monoclinic MgRu$_4$Ga$_{11}$ [P2/m]; DFT-r2SCAN; cell volume per atom 18 Å³ per atom